[r2SCAN shifted to the HSE06 gap] monoclinic KInGeO4 (P2_1/m): onset of direct absorption at 1 per μm = 3.76 eV, computed onset above band gap = 0.06 eV, onset of direct absorption at 10 per μm = 5.08 eV, direct absorption at 589 nm = 0.00 per μm, efficiency of an ideal solar cell 0.5 μm thick by direct absorption = 0.4 %